DFT results

formula	space group	theory	result
PtCs2F5	P4/mmm, tetragonal	r²SCAN	E_form -2.32 eV per atom
IrCr4Mo	F-43m, cubic	r²SCAN	N(EF) with SOC 0.96 per eV per atom